SevenNet-l3i5 (machine-learned potential) run on BGaP2 [P3m1, trigonal] finished: lowest Γ-point phonon frequency excluding acoustic modes (imaginary reported as negative) = 137.0 cm-1